Computed values

When gaseous BMe2Ph (name: dimethyl(phenyl)borane) is calculated with G0W0@ωB97X-D3(BJ)//ωB97X-D3(BJ) (remark: not checked against measurements), the binding energy of occupied level 15 counted down from the HOMO, degenerate levels counted once is 21.9 eV, the binding energy of occupied level 16 counted down from the HOMO, degenerate levels counted once is 22.7 eV, the binding energy of occupied level 17 counted down from the HOMO, degenerate levels counted once is 23.5 eV and the binding energy of occupied level 18 counted down from the HOMO, degenerate levels counted once is 26.3 eV.